Computed values

Within r2SCAN meta-GGA, a Zn atom (bonded to 4 O; 2.13 Å from the defect) at an O vacancy (charge +2; the missing O was bonded to 2 In and 2 Zn; nearest metals Zn at 2.1 Å, In at 2.2 Å, In at 2.3 Å, Zn at 2.4 Å and Zn at 3.2 Å) in a-InGaZnO (In:Ga:Zn = 5:1:6) (remark: not checked against measurements; a learned potential made the glass; without the cell's charged background, about 0.2 eV higher per unit of positive charge; with the core hole its sign may differ) is found to have a Zn 1s binding energy shift in the initial-state approximation, relative to the Zn mean in the pristine film of 0.38 eV and a defect-induced initial-state shift in the Zn 1s binding energy of the same atom of 0.49 eV.
Within a mean-field microkinetic model on r2SCAN+rVV10//rev-vdW-DF2 (worse than guessing on published processes), thermal ALD of Pt on Pt(111) from Pt(CH3)2(cod), then O2 (doses: 10 Pa for 2 s then 100 Pa for 10 s, with 5 s purges, cod: 1,5-cyclooctadiene) (remark: this model missed its lab check; the precursor already loosens a ligand as it lands; the model has no sink for the precursor's carbon, so any that stays limits growth; self-limited growth, with solid C favoured) is found to have a net growth per cycle of platinum at a deposition temperature of 300 °C of 1.0 atoms/nm².
Within r2SCAN meta-GGA, the Al<sub>Ge</sub>-P<sub>Ge</sub> associate in quartz-type germanium dioxide (charge 0, C1 symmetry, atom: the defect's Al, with 4 O as neighbours) is found to have an ω<sub>E</sub> (stiffest axis, all other atoms clamped) of 583 cm^-1, a second-highest vibrational wavenumber from the single-atom partial Hessian (all other atoms frozen) of 544 cm^-1 and a lowest vibrational wavenumber from the single-atom partial Hessian (all other atoms frozen) of 464 cm^-1.
the reaction Co(Me-amd)2* → Co(CH3NC(CH2)NCH3)(Me-amd)* + H* on Si-terminated CoSi2(111) precovered with 8.1 H per nm² (1.49 nm² cell, Me-amd: N,N'-dimethylacetamidinate) was studied in optB88-vdW//rev-vdW-DF2 (remark: the same calculation in rev-vdW-DF2 missed its lab check on clean surfaces' barriers; the layer has a lower arrangement that the search missed), where its apparent activation energy relative to the gas-phase reactant equals -3.07 eV.
Within ωB97M-V//ωB97X-D3(BJ), the gas-phase dissociative electron attachment e⁻ + NiMe2(tmeda) → NiMe(tmeda) + CH3⁻ (tmeda: tetramethylethylenediamine) (remark: not checked against measurements) is found to have a 0 K thermochemical threshold energy of 1.86 eV.
Si-Si bond oxidation by H<sub>2</sub>SO<sub>5</sub> in water (silicon cluster model SiH<sub>2</sub>(SiH<sub>3</sub>)-SiH<sub>3</sub>) (3 additional explicit water molecules, 1 M preassociated etchant, single-step oxidation) was studied in ωB97M-V/C-PCM//B3LYP-D4 (remark: this method missed its lab check; another saddle is lower in this method), where its base-10 logarithm of the per-bond Eyring rate in s⁻¹ at 25 °C and a pre-associated etchant concentration of 1 mol L⁻¹ equals -13.9.
the bcc-W Σ19 (116)[1-10] symmetric tilt grain boundary containing B (solute concentration per unit boundary area: 1.62 nm⁻²) was studied in RPBE (remark: the same calculation in r2SCAN missed its lab check), where its lowest segregation energy E<sub>seg</sub>,min with respect to the most stable solute site in bulk W (negative if bound) equals -3.70 eV.
Within ωB97X-D3(BJ), the transition state of the gas-phase silylation RuCl4 + SiH2Cl2 → Ru(SiHCl2)Cl3 + HCl (singlet path) is found to have a r(H–Cl) for the bond being formed of 1.84 angstrom and a Mayer bond index for the forming H-Cl bond of 0.18.
Within TASK on r2SCAN geometries, C-substituted AlP (F-43m, 1.56% C occupancy on the P site, 3.8×10²⁰ cm⁻³) (without spin-orbit coupling, periodic arrangement of neutral dopant atoms, undoped bulk r2SCAN cell dimensions) (remark: the same calculation in HSE06 missed its lab check) is found to have a hole optical mass of 0.631 m₀ and a Drude plasma frequency of 0.911 eV.
Within PBEsol ΔSCF on r2SCAN+rVV10 geometries, a C atom (in C7H12HfNO; bonded to 3 H and N; one of 2 alike) of the adsorbed product of the step O-Hf(C5H5)(NMe2)2* + H2O → O-Hf(C5H5)(NMe2)(OH)* + HNMe2 (earlier: HfCp(NMe2)3 binds at O-H and loses NMe2 as HNMe2) on a-Ta<sub>2</sub>O<sub>5</sub> (4.7 OH/nm²) (adsorbate coverage of 0.79 per nm²) (remark: not checked against measurements; one small patch, and a learned potential made the glass; the surface is metastable, as it has a lower form; the product may have lower forms) is found to have a ΔBE(C 1s) vs. C bonded to 3 H and 1 N in HfCp(NMe2)3(g) of -0.57 eV.
Within r2SCAN on HSE06 geometries, the Si<sub>Ga</sub>-Si<sub>Ga</sub> associate in 3C-gallium phosphide (charge +1, spin 1/2, about C2v symmetry, nucleus: Ga with 4 P at 2.35 to 2.39 Å, 3.78 Å from the atom with the most spin, mean of 4 alike) (remark: the isotropic part lacks core polarization; in a test radical the isotropic part was over 25% off the all-electron value) is found to have an isotropic hyperfine parameter a(⁶⁹Ga) of 19.7 MHz and an axial hyperfine coupling constant b of ⁶⁹Ga (with A∥ = a + 2b) of -0.62 MHz.
bond scission in CH<sub>3</sub>OH* to give CH<sub>3</sub>* and OH* on Mo(110) with a pre-existing C<sub>6</sub>H<sub>6</sub> adlayer of density 1.7 nm⁻² (slab cell with a surface area of 1.75 nm²) was studied in RPBE//rev-vdW-DF2 (remark: the program warned about an electronic state), where its E<sub>a</sub> from the adsorbed reactant equals 0.97 eV and its reverse barrier referenced to the products adsorbed separately equals 2.41 eV.
Within HSE06 (relaxed in HSE06), one F atom replacing one O atom in amorphous In-Zn oxide (In:Zn atomic ratio 5:1) (O site, d(Zn–O) = 1.86, 1.98 Å and d(In–O) = 2.04 Å in the defect-free cell) (remark: a learned potential made the glass; not checked against measurements; one site in one model) is found to have a Fermi level, counted upwards from the conduction band minimum, at which the ion takes two electrons and parts into a neutral O vacancy and a distant ion (charge +1) of 0.41 eV.
An O atom (in C8H19N2OW; bonded to H and W, and to Hf of the surface) of the adsorbed product of the step O-W(NtBu)2(NMe2)* + H2O → O-W(NtBu)2(OH)* + HNMe2 (earlier: W(NtBu)2(NMe2)2 binds at O-H and loses NMe2 as HNMe2) on hydroxyl-covered monoclinic HfO<sub>2</sub>(-111) with OH densities of 2.3 nm⁻² (terminal) and 2.3 nm⁻² (bridging) (adsorbate coverage of 0.76 per nm²) was studied in r2SCAN on r2SCAN+rVV10 geometries (remark: the product may have lower forms), where its Bader charge on O in the ground state equals -1.25 e, its Q<sub>Bader</sub> of O (final state, incl. core-hole charge) equals -0.84 e and its change in adsorbate Bader electron population from the ground state to the core-hole state (overestimates electron transfer) equals 0.22.
Within LAK on r2SCAN geometries, an O atom (bonded to 3 In; 2.61 Å from the defect) at an O vacancy with one H 2.5 Å away (charge -1; as H on metal; the missing O was bonded to 3 In and 1 Ga; the metals nearest to the vacant site are Ga at 1.6 Å, In at 2.1 Å, In at 2.2 Å, In at 2.4 Å and In at 3.6 Å) in a-InGaZnO (In:Ga:Zn = 10:1:1) (remark: such values missed their lab check; a learned potential made the glass; the structure isn't a minimum in HSE06; metals trap two of the electrons, and in HSE06 such forms are almost never as stable as charge +1) is found to have a ¹⁷O quadrupole coupling constant (C_Q) of 5.42 MHz.
An O atom (bonded to 1 In and 3 Zn; 2.99 Å from the defect) at an O vacancy (charge 0; the missing O was bonded to 2 In and 1 Zn; nearest metals In at 1.6 Å, Zn at 1.6 Å, In at 2.1 Å, Zn at 2.9 Å and Zn at 3.2 Å) in amorphous In-Zn oxide (In:Zn = 1:2) was studied in r2SCAN meta-GGA (remark: not checked against measurements; a learned potential made the glass; with the core hole its sign may differ), where its O 1s binding energy shift in the initial-state approximation, relative to the O mean in the pristine film equals 0.24 eV and its defect-induced initial-state shift in the O 1s binding energy of the same atom equals -0.01 eV.
the aqueous conversion of [Co(C2H5O7P2)(H2O)3] (octahedral, quintet, ligand bound by 1 alcohol O and 2 phosphoryl O, protonated at phosphoryl O ×2) to [Co(C2H5O7P2)(H2O)4] (octahedral, quintet, ligand bound by 2 phosphoryl O, protonated at phosphoryl O ×2) (balanced by liquid water; ligand, in any protonation state: 1-hydroxyethane-1,1-diphosphonate) was studied in r2SCAN-D4/SMD//B3LYP-D4 with no outer waters (remark: not checked against measurements; a ligand is largely a radical, so the oxidation state is only formal), where its standard Gibbs free energy change at 25 °C equals 28.1 kJ mol⁻¹.
The ligand transfer F* + Ga(NMe2)3 → NMe2* + GaF(NMe2)2, which hands NMe2 to a top Al atom (originally bonded to 2 O and 2 F) on amorphous Al<sub>2</sub>O<sub>3</sub> (7.2 F nm⁻²) (1.11 nm² slab cell) was studied in r2SCAN+rVV10 (remark: one patch of a glass that a learned potential made; the surface is metastable, as it has a lower form), where its Bader atomic charge of the reacting aluminum atom in the transition-state structure equals 2.57 e, its Bader atomic charge of the reacting fluorine atom in the transition-state structure equals -0.85 e, its Bader atomic charge of the reacting gallium atom in the transition-state structure equals 1.79 e and its Bader atomic charge of the reacting nitrogen atom in the transition-state structure equals -1.47 e.
Within transition-state theory with Eckart tunneling on r2SCAN-D4//ωB97X-D3(BJ), the protonolysis channel of the gas-phase NbCl<sub>5</sub> + CH<sub>3</sub>C(O)OH reaction leading to Nb(CH<sub>3</sub>C(O)O)Cl<sub>4</sub> + HCl (remark: the same calculation in ωB97M-V missed its lab check on rates; overstated, as the saddle lies below the reactants) is found to have a log₁₀ of the second-order rate constant (cm³ molecule⁻¹ s⁻¹) in the infinite-pressure limit at 100 °C of -14.0, a log₁₀ of the second-order rate constant (cm³ molecule⁻¹ s⁻¹) in the infinite-pressure limit at 200 °C of -14.0, a log₁₀ of the second-order rate constant (cm³ molecule⁻¹ s⁻¹) in the infinite-pressure limit at 300 °C of -13.9 and a log₁₀ of the second-order rate constant (cm³ molecule⁻¹ s⁻¹) in the infinite-pressure limit at 400 °C of -13.8.
gaseous Si(vinyl)2 (name: divinylsilicon) was studied in G0W0@ωB97X-D3(BJ)//ωB97X-D3(BJ) (remark: not checked against measurements), where its BE of occupied level 12 (levels counted from the highest, degeneracies grouped) equals 24.4 eV.
An ordered substitutional alloy with Cr occupying 1/16 of the Ru sites in ruthenium (Ru) [P6<sub>3</sub>/mmc, no. 194] (charge-neutral Ru<sub>15</sub>Cr cell with P-6m2 symmetry, under [0001] uniaxial tensile stress, remaining stresses zero) was studied in r2SCAN meta-GGA, where its true tensile stress at 15% strain equals 35.7 GPa.
An O atom (of a hydroxyl; neighbours In at 2.16 Å (which has 5 O), In at 2.36 Å (7 O), In at 2.47 Å (6 O); H at 0.979 Å; 0.98 Å from the defect) at interstitial H (charge +1; as a hydroxyl; nearest metals In at 2.7 Å, In at 2.7 Å, In at 2.8 Å, In at 2.9 Å and In at 3.0 Å) in amorphous In-Ga-O with In:Ga = 3:1 (1 eV line broadening, absolute energy scale set by the measured peak of ZnO) was studied in r2SCAN with a full core hole (remark: such values missed their lab check; a learned potential made the glass; includes a lasting rearrangement of the glass), where its O K-edge absorption onset at a cross section of 0.25 Mb equals 533.34 eV, its centroid energy of the O K-edge absorption spectrum between 528 and 548 eV equals 539.04 eV, its O K-edge XAS peak position (1st of 3 peaks) equals 535.3 eV, its photon energy of O K-edge absorption peak 2 of 3 equals 537.8 eV and its O K-edge absorption peak energy (3rd of 3 peaks) equals 546.4 eV.
Ni(CO)3 adsorbed on Al/Ni-terminated NiAl(110) precovered with 12.8 Al per nm² (0.94 nm² cell) was studied in r2SCAN+rVV10//rev-vdW-DF2 (remark: the same calculation in rev-vdW-DF2 missed its lab check on clean surfaces; the surface itself rearranges), where its formation energy relative to Ni(s), CH<sub>4</sub>(g), H<sub>2</sub>O(g) and H<sub>2</sub>(g) equals 5.89 eV and its change in adsorption energy relative to the clean surface (positive = weaker binding) equals 0.74 eV.
Within r2SCAN+rVV10//rev-vdW-DF2, cyclo[CCHCH<sub>2</sub>CHCHCHCHCH]* + O* → cyclo[CCCH<sub>2</sub>CHCHCHCHCH]* + OH* on Rh(100) (remark: the same calculation in rev-vdW-DF2 missed its lab check) is found to have a ΔE‡ from the separately adsorbed reactants of 1.23 eV.